With r2SCAN meta-GGA, we obtain for the Σ11 (113)[1-10] symmetric tilt grain boundary in diamond-cubic Ge a minimum Ge-Ge distance of 2.42 Å.